Calculated properties

r2SCAN+SOC predicts that neutral antisite Y on the Pt sublattice (next to 3 Ga, 1 Pd, 3 Pt and 4 Y) in Ga2PdPt3Y2 (space group P3m1, trigonal) (32 atoms/cell) has a DOS near EF (about ±0.4 eV) of 0.464 states/eV per atom.
N12-SX gives a (10-11)-oriented strontium oxide surface (space group P63/mmc, hexagonal) (slab thickness = 14.9 Å) a calculated lowest direct band-gap energy E_dir of 3.219 eV. Experiment gives bulk SrO (NaCl structure, Fm-3m) a smallest direct gap of 5.79 eV (2 K, at X).
revTPSS predicts that the (010) surface of HfSiC2 (space group Pmc21) (12.4 Å film) has an electron affinity χ of 3.3 eV.
r2SCAN+SOC gives a (100)-oriented CdSbP surface (space group C2, monoclinic) (slab thickness = 4.4 Å) (remark: doubtful: it includes the strain energy of another functional's geometry) a surface formation energy of 0.4 J/m2.
DFT (r2SCAN) predicts that Ir6MoTa5 (space group Pm, monoclinic) has a V/N of 16 Å³ per atom.
HISS gives a (100)-oriented LaBaNO surface (space group Pca21, orthorhombic) (slab thickness = 3.7 Å) a calculated band gap of 1.5 eV.
DFT (r2SCAN) gives Zn replacing Cu in SnIn2CuAu2 (space group P-4m2, tetragonal) (substitution level 1/4) a DOS near EF (about ±0.4 eV) of 0.344 states/eV per atom.
PBEsol0 gives FeTa2K3O9 (space group P-3m1, trigonal) a calculated largest eigenvalue gap in the neighborhood of the Fermi level of 2.063 eV, a calculated gap between the highest occupied and lowest unoccupied levels of 2.063 eV and a maximum atom-resolved spin moment of 2.749 μ_B.
DFT (PBEsol) gives the (0001) surface of cesium hexachlorocerate(IV) (space group P-3m1, trigonal) (slab thickness = 6.0 Å) a VBM depth below vacuum of 7.0 eV.
DFT (PBEsol) gives Ru substituting for In in Ni3In (space group P63/mmc) (1 in 6) a DOS near EF (about ±0.4 eV) of 1.261 states/eV per atom, a total spin magnetic moment of the cell of 0.000 μ_B and a maximum atom-resolved spin moment of 0.000 μ_B.
r2SCAN+rVV10 predicts that neutral antisite Mg on the Au sublattice (site 3 of 3) in Au4MgSr2Ge3 (space group P-4m2, tetragonal) (30 atoms/cell) has a DOS near EF (about ±0.4 eV) of 0.381 states/eV per atom.
DFT (r2SCAN) gives a (111)-oriented L12-ordered Cu3Ag surface (slab thickness = 4.3 Å) (remark: doubtful) a WF of 4.7 eV.
HISS predicts that MnPd2Pt2Zn3 (space group Pmmm) has a V/N of 14 Å³ per atom.
DFT (r2SCAN) gives a neutral B vacancy (site 2 of 2) in Ta4B3Sn (space group P63/mmc, hexagonal) (48 atoms/cell) a mean radial shift ⟨Δr⟩ of the defect's first neighbours (negative if inward) of 0.000 angstrom and a maximum host-atom displacement of 0.075 angstrom.
hybrid DFT (HSE06) gives a (100)-oriented InAuNi2 surface (space group I-4m2, tetragonal) (slab thickness = 5.7 Å) (remark: doubtful: it includes the strain energy of another functional's geometry) a surface formation energy of 1.5 J/m2.
hybrid DFT (HSE06) predicts that the neutral Cu self-interstitial in Cu8AgSe6 (space group R-3, rhombohedral) (30-atom supercell, referenced to the pure elements) (remark: doubtful: it includes the strain energy of another functional's geometry) has a formation energy of -0.2 eV.
r2SCAN+rVV10 predicts that Tl3Cs2Br5 (space group C2/m, monoclinic) has a calculated largest eigenvalue gap in the neighborhood of the Fermi level of 2.964 eV and a calculated gap between the highest occupied and lowest unoccupied levels of 2.964 eV.
HSE12s gives Pt replacing Ag in Al5Ga2Ag (space group C2/m, monoclinic) (substitution level 1/4) a DOS near EF (about ±0.4 eV) of 0.305 states/eV per atom.
DFT (PBEsol) gives a neutral Ge interstitial in Sc4GeCBi (space group P21/m) (28-atom cell, from the pure elements) a formation energy of 0.7 eV.
mBEEF predicts that the neutral Al self-interstitial in Al4CoIr2 (space group R-3m, rhombohedral) (28 atoms/cell) has a DOS near EF (about ±0.4 eV) of 0.423 states/eV per atom.
hybrid DFT (HSE06) predicts that neutral antisite Cu on the Ag sublattice in Cu2AgNi (space group I4/mmm, tetragonal) (32 atoms/cell) has a DOS near EF (about ±0.4 eV) of 0.274 states/eV per atom.
PBEsol+DMFT gives PdTa2S6 (space group C2/m, monoclinic) a largest long-lived d-shell local moment in the paramagnetic state of 0.017 μ_B and a maximum short-time (τ = 0) d-shell moment of 0.850 μ_B.
HISS gives V8Ir (space group I4/mmm) a calculated band gap of 0.0 eV.
DFT (PBEsol) predicts that a (11-20)-oriented PdLaSi surface (space group P63/mmc, hexagonal) (slab thickness = 4.2 Å) has a surface formation energy of 1.4 J/m2.
TM predicts that ordered Hf0.25Zr0.25Ti0.5Si2 (space group Pmm2, orthorhombic) has a DOS near EF (about ±0.4 eV) of 0.281 states/eV per atom.
DD-PBE0 predicts that Bi substituting for Te in Be2SeTe (space group I-42d) (1 in 16) has a calculated largest eigenvalue gap in the neighborhood of the Fermi level of 1.691 eV, a calculated gap between the highest occupied and lowest unoccupied levels of 0.860 eV, a total spin magnetic moment of the cell of 1 μ_B and a maximum atom-resolved spin moment of 0.261 μ_B.
DFT (r2SCAN) predicts that a (100)-oriented SnKH surface (space group Ama2, orthorhombic) (slab thickness = 11.7 Å) has a surface formation energy of 0.5 J/m2.
r2SCAN+D3(BJ)-ATM predicts that Ba replacing La in InCu4La (space group F-43m, cubic) (substitution level 1/4) has a substitutional energy of 1.7 eV.
r2SCAN+rVV10 gives a (101)-oriented Ni2Sc3Mg surface (space group P4/mmm, tetragonal) (slab thickness = 9.1 Å) a DOS near EF (about ±0.2 eV) of 0.880 states/eV per atom.
hybrid DFT (HSE06) gives a (100)-oriented AgRbO2 surface (space group Cmcm, orthorhombic) (slab thickness = 4.6 Å) an electron affinity χ of 1.6 eV.
SCAN predicts that a neutral In vacancy (next to 4 P) in ordered In0.25Al0.75P0.625As0.375 (space group P3m1, trigonal) (64-atom supercell, referenced to the pure elements) (remark: doubtful: it includes the strain energy of another functional's geometry) has a formation energy of 4.0 eV.
DFT (r2SCAN) predicts that Na replacing K in ordered Cs2.5K0.5Bi (space group P-6m2, hexagonal) (substitution level 1/4) has a calculated gap between the highest occupied and lowest unoccupied levels of 0.070 eV.